Simulation summary

We ran r2SCAN+rVV10 on an N atom (in C4H12N2Si; bonded to 2 C and Si, and to Ir of the surface) of reacted SiH2(NMe2)2 (split into C4H12N2Si (on Ir and O), H (on O) and H (on Ir)) on p(2×2)-O/Ir(111) (0.25 ML, fcc hollow) (coverage 0.98 per nm²) (remark: other products may be lower) and found that its bond length N-C is 1.48 Å, its bond length N-Si is 1.83 Å, its bond length N-Ir (to the surface) is 2.21 Å and its height above the adsorbate-free surface's top heavy atom is 1.0 Å.
When an N atom (bonded to 2 C, and to Ga of the surface) of intact adsorbed pyridine on clean In0.5Ga0.5As(110) surface (coverage 0.69 per nm²) is calculated with r2SCAN+rVV10 (remark: the alloy is an ordered stand-in), the bond length N-C is 1.34 Å, the bond length N-Ga (to the surface) is 2.10 Å and the height above the adsorbate-free surface's top heavy atom is 1.2 Å.
We ran r2SCAN+rVV10 on an N atom (in C4H12NSi; bonded to 2 C and Si) of the adsorbed product of the step Si-H* + SiH2(NEt2)2 → Si-SiH2(NEt2)* + HNEt2 on dimerized (100) surface of Si0.5Ge0.5 with (2×1) periodicity and one hydrogen atom adsorbed on each dimer atom (coverage 0.82 per nm²) (remark: one random arrangement of the alloy; the product may have lower forms) and found that its bond length N-C is 1.46 Å, its bond length N-Si is 1.71 Å and its height above the adsorbate-free surface's top heavy atom is 3.1 Å.
We ran r2SCAN+rVV10 on an N atom (bonded to 2 C and Hf; accepting an H bond from O; one of 3 alike) of intact adsorbed Hf(NMe2)4 on AlN(0001) slab with a mixed top termination of 75% Al–OH and 25% Al–H2O (coverage 1.00 per nm²) (remark: the slab has an unscreened polarization field; the surface is metastable, as it has a lower form; at best metastable, as a reacted form is lower) and found that its bond length N-C is 1.46 Å, its bond length N-Hf is 2.11 Å, its hydrogen-bond length from H to its acceptor (accepted from O) is 1.79 Å and its height above the adsorbate-free surface's top heavy atom is 2.4 Å.
We ran r2SCAN+rVV10 on an N atom (in C9H24HfN3; bonded to 2 C and Hf; one of 2 alike) of reacted Hf(NEtMe)4 (split into C9H24HfN3 (on Mo and O) and C3H8N (on Mo)) on Mo(110), with half a layer of O in threefold hollows (2×1) (coverage 0.55 per nm²) (remark: other products may be lower) and found that its bond length N-C is 1.46 Å, its bond length N-Hf is 2.04 Å and its height above the adsorbate-free surface's top heavy atom is 3.1 Å.
We ran r2SCAN+rVV10 on an N atom (in C2H6N; bonded to 2 C, and to P of the surface) of reacted Sn(NMe2)4 (split into C6H18N3Sn (on In) and C2H6N (on P)) on bare InP(110) (coverage 0.68 per nm²) (remark: other products may be lower) and found that its bond length N-C is 1.45 Å, its bond length N-P (to the surface) is 1.73 Å and its height above the adsorbate-free surface's top heavy atom is 1.1 Å.
When an N atom (bonded to C and W) of intact adsorbed W(NtBu)2(NMe2)2 on bare (0001) face of beta-Si3N4 (coverage 0.67 per nm²) is calculated with r2SCAN+rVV10 (remark: the surface is metastable, as it has a lower form; partly dissociated, with a bond stretched by over 18%), the bond length N-C is 1.48 Å, the bond length N-W is 1.77 Å and the height above the adsorbate-free surface's top heavy atom is 2.9 Å.
We ran r2SCAN+rVV10 on an N atom (bonded to 2 C and Si, and to Ti of the surface) of intact adsorbed SiMe3(NMe2) on clean anatase TiO2(101) surface (coverage 0.86 per nm²) and found that its bond length N-C is 1.49 Å, its bond length N-Si is 1.82 Å, its bond length N-Ti (to the surface) is 2.39 Å and its height above the adsorbate-free surface's top heavy atom is 1.7 Å.